Computed values

Compound; Symmetry; System; Theory; Remark; Result
BaGeNi; Pnma, No. 62; -; WC; -; density of states within about 0.4 eV of the Fermi level 0.591 states/eV per atom
ordered Sn2.5Ge0.5C2; Imm2, No. 44; -; AM05; -; density of states within about 0.4 eV of the Fermi level 0.141 states/eV per atom
Al2Ti; P63/mmc, No. 194; constrained to the ScAl2 lattice; r2SCAN; doubtful: the average over energy may be far from the value at the Fermi level itself, and can even change the other way; density of states within about 0.4 eV of the Fermi level 0.509 states/eV per atom
ordered Ba0.5Sr0.5Mg2Ag3; P6/mmm, No. 191; -; PBEsol; -; density of states within about 0.4 eV of the Fermi level 0.472 states/eV per atom
CuRh2RuTi8; I4/mmm, No. 139; -; SOGGA11; -; density of states within about 0.4 eV of the Fermi level 0.834 states/eV per atom
ordered Mg0.5Zn0.5; Cmmm, No. 65; -; r²SCAN+D3(BJ); -; "density of states within about 0.4 eV of the Fermi level 0.285 states/eV per atom; Drude plasma energy (mean over directions) 7.757 eV; resistivity times mean free path, ρλ (mean over directions) 9.741 10⁻¹⁶ Ω m²"
O7Sc2Sr3; I4/mmm, No. 139; -; HSE06; -; density of states within about 0.4 eV of the Fermi level 0.715 states/eV per atom
CGe2Sn; Pmm2, No. 25; -; r2SCAN; -; density of states within about 0.4 eV of the Fermi level 0.276 states/eV per atom
ZrCu4Ga; F-43m; -; PBEsol; -; "density of states within about 0.4 eV of the Fermi level 0.588 states/eV per atom; shear modulus (Hill average) 22.65 GPa; Young's modulus (Hill average) 64.66 GPa; elastic constant C11 152.5 GPa; elastic constant C12 146.7 GPa; elastic constant C44 62.21 GPa"
Cu3In3S5Se; P31m, No. 157; -; PBEsol; -; "density of states within about 0.4 eV of the Fermi level 0.147 states/eV per atom; shear modulus (Hill average) 20.35 GPa; Young's modulus (Hill average) 55.65 GPa; elastic constant C11 99.40 GPa; elastic constant C12 59.14 GPa; elastic constant C13 45.53 GPa"
ErIn2N6Sc3; P3m1, No. 156; -; HSE06; -; "density of states within about 0.4 eV of the Fermi level 0.162 states/eV per atom; spin polarisation near the Fermi level -98.73 %; largest spin moment on one atom 2.913 μB"
ordered SrPtSi2.5Ge0.5; Amm2, No. 38; -; HSEsol; -; "density of states within about 0.4 eV of the Fermi level 0.246 states/eV per atom; energy of mixing from SrPtGe3 and SrPtSi3 in the I4mm structure -0.309 meV/atom"
NRu2; Pnnm, No. 58; constrained to the Ru2C lattice; r²SCAN+SOC; -; density of states within about 0.4 eV of the Fermi level 0.850 states/eV per atom
AuZr2; C2/m, No. 12; -; PBEsol; -; density of states within about 0.4 eV of the Fermi level 0.669 states/eV per atom
Ir3Ru; Pm-3m, No. 221; -; OFR2; -; density of states within about 0.4 eV of the Fermi level 0.933 states/eV per atom
CTa2Zr; C2/m, No. 12; -; vdW-DF-cx; -; density of states within about 0.4 eV of the Fermi level 0.539 states/eV per atom
NiPdZn10; C2/m, No. 12; -; r2SCAN; -; density of states within about 0.4 eV of the Fermi level 0.251 states/eV per atom
CoNi3Si8; Cmmm, No. 65; -; r²SCAN+SOC; -; density of states within about 0.4 eV of the Fermi level 0.164 states/eV per atom
PdAl; R-3m; -; r²SCAN+SOC; -; density of states within about 0.4 eV of the Fermi level 0.305 states/eV per atom
Sn2Ge4Si3C3; Cm; -; PBEsol+D3; -; density of states within about 0.4 eV of the Fermi level 0.176 states/eV per atom
Co2Cr; Immm, No. 71; -; r2SCAN; -; "density of states within about 0.4 eV of the Fermi level 1.080 states/eV per atom; spin polarisation near the Fermi level -41.51 %; largest spin moment on one atom 2.503 μB"
CaIr6LaTi4; I4/mmm, No. 139; -; r2SCAN; -; "density of states within about 0.4 eV of the Fermi level 0.501 states/eV per atom; highest zone-centre vibration of the computed cell 333.0 cm⁻¹; energy of mixing from CaTi2Ir3 and LaTi2Ir3 in the P4/mmm structure 5.390 meV/atom"
As2CrHf; P-3m1, No. 164; -; r2SCAN; -; "density of states within about 0.4 eV of the Fermi level 0.416 states/eV per atom; largest spin moment on one atom 3.162 μB"
La4Rh4AgAu; C2/m; -; mBEEF; -; density of states within about 0.4 eV of the Fermi level 0.596 states/eV per atom